Computed values

crystal, symmetry, case, functional, remark, result
gas-phase ion-pair formation e⁻ + BMe2(OAc) → BMe2⁺ + OAc⁻ + e⁻, -, -, PBE0-D3(BJ)//ωB97X-D3(BJ), not checked against measurements, thermochemical threshold energy at 0 K 8.54 eV
one iridium atom on an unsupported 1H-WSe2 monolayer with two neighbouring selenium vacancies on the upper side, -, -, RPBE on r²SCAN+rVV10 geometries, the same calculation in r2SCAN+rVV10 missed its lab check, "binding energy (at its deepest site, against the free atom, positive if bound) 5.10 eV; energy relative to the free atom (at the transition state for passing through) -1.80 eV; energy relative to an adatom on the pristine sheet (at its deepest site) -3.26 eV; energy relative to an adatom on the pristine sheet (at the transition state for passing through) 0.05 eV"
wurtzite-structure AlN containing 8.33 at.% magnesium and 8.33 at.% titanium relative to total cations, -, "(0001) film at +2% biaxial strain, one quasi-random Al40Mg4Ti4N48 cell", r²SCAN+rVV10, -, effective coordination number of N 3.9; mean bond length of N 1.919 Å
LaF3(0001), -, "reaction La* + F* + SiBr4(g) → LaBr* + SiFBr3(g) at a top La atom (originally bonded to 9 F), 1.33 nm² cell", RPBE//r²SCAN+rVV10, not checked against measurements, reaction energy of the ligand's uptake -0.40 eV
atomic H adsorbed on amorphous InGaZnO4 with 6.9 OH per nm², -, coverage 0.86 per nm², rev-vdW-DF2//r²SCAN+rVV10, "not checked against measurements; a self-trapped state could be lower; the gap nearly closes, so it's sensitive to the cell and method; one small patch, and a learned potential made the glass; the surface is metastable, as it has a lower form; a bond of the surface opens", adsorption energy (negative if bound) -2.82 eV; adsorption energy (against half a free H2 molecule) -0.39 eV
gaseous OsH4, -, name: osmium tetrahydride, PBE0-D3(BJ)//ωB97X-D3(BJ), not checked against measurements, vertical ionization energy 9.12 eV; adiabatic ionization energy 8.45 eV; vertical electron affinity 0.59 eV; adiabatic electron affinity 1.09 eV; anion vertical detachment energy 1.62 eV
HfSiO4, I41/amd, "substitutional Al impurity at the Si site, charge +1, spin 1, about C2 symmetry, nucleus: Si with 4 O at 1.62 to 1.63 Å, 3.27 Å from the atom with the most spin, mean of 2 alike", PBEsol on HSE06 geometries, "a lower, rearranged state exists; not a gapped ground state in this method; the isotropic part lacks core polarization", isotropic ²⁹Si hyperfine coupling a 2.27 MHz; axial ²⁹Si hyperfine coupling b (A∥ = a + 2b) -0.11 MHz
"Si (001) (2×1 phase, H-capped elsewhere)", -, "band of the umbrella of GeH3 bonded to Ge (2 modes per cell) at the reacting site after the step Ge2H6(g) → GeH3* + GeH3* (at the two atoms of one dimer (bare Ge and bare Ge)), 2.4 nm² cell", GGA-PBEsol, not checked against measurements; the product may have lower forms, "infrared intensity (per cell, field normal to the surface) 160 km/mol"
the gas-phase reaction Mg(OiPr)2 + H2O → Mg(OH)(OiPr) + iPrOH, -, -, PBE0-D3(BJ), -, magnitude of the transition state's imaginary frequency 808 cm-1; O-H distance in the transition state (breaking bond) 1.192 Å; Mg-O distance in the transition state (breaking bond) 1.933 Å; O-H distance in the transition state (forming bond) 1.238 Å; Mg-O distance in the transition state (forming bond) 1.964 Å
gas-phase DEA reaction TeO2Br + e⁻ → TeOBr + O⁻, -, -, B2GP-PLYP-D3(BJ)//ωB97X-D3(BJ), not checked against measurements, thermochemical threshold energy at 0 K 0.98 eV
*C2H5 → *C2H4 + *H on the Ni/Si-terminated NiSi(111) facet, -, -, r²SCAN+rVV10//rev-vdW-DF2, the same calculation in rev-vdW-DF2 missed its lab check, activation barrier from the adsorbed reactant 1.53 eV
bare (0001) face of ruthenium, -, "reaction [C2H5O]* + MoO2Cl2 → Cl* + [C2H5O]MoO2Cl at a full inhibitor layer of ethanol (bound by EtOH → C2H5O* + ½ H2; 5.7 per nm²), 1.57 nm² cell, gas at 10 Pa", transition-state theory on rev-vdW-DF2//r²SCAN+rVV10, "not checked against measurements; a higher saddle may lie on the way; a lower path may exist; from a constrained structure, not a true saddle; the top may be a constrained point on the way into the layer; with estimated vibrations", log10 of the reverse rate constant in s⁻¹ (400 °C) 5.8; log10 of the reaction probability per collision (400 °C) -5.6